DFT results

r²SCAN run on IrB2 (Pmmn, No. 59), at p = 20 GPa finished: maximum first-shell Ir–neighbour separation r_max = 2.219 Å, volume change = -6.031 %
r²SCAN run on B19 WIr (Pmma), -1.2% uniaxial strain along [001] finished: maximum first-shell Ir–neighbour separation r_max = 2.798 Å, average strain perpendicular to the loading direction = 0.288 %